Simulation summary

compound & system & theory & softest optical mode frequency at q = 0 (negative if unstable) [1/cm] \\
\hline
chalcopyrite copper gallium selenide & -0.8% biaxial strain in the (001) plane & PET-OMAD-S (machine-learned potential) & 58.36 \\